When perovskite SrTiO3 with 2 La substituting for Sr and 1 Sr vacancy per 8 formula units (minimum-energy configuration among those examined, no residual stress, sp. gr. P-4m2) is calculated with PBEsol (remark: not checked against measurements), the lowest zone-center optical phonon (39-atom cell, no LO-TO splitting) is 32 cm-1 and the highest zone-center optical phonon (39-atom cell, no LO-TO splitting) is 821 cm-1.

We ran PBEsol on perovskite CaTiO3 with 4 Sn for Ti in 8 formula units (one quasi-random cell, stress-free, space group P1) (remark: not checked against measurements) and found that its lowest zone-center optical phonon (40-atom cell, no LO-TO splitting) is 94 cm-1 and its highest zone-center optical phonon (40-atom cell, no LO-TO splitting) is 757 cm-1.